TlBe$_2$F$_5$ (R3, no. 146)
functional: r2SCAN+rVV10
E$_{form}$: -3.11 eV per atom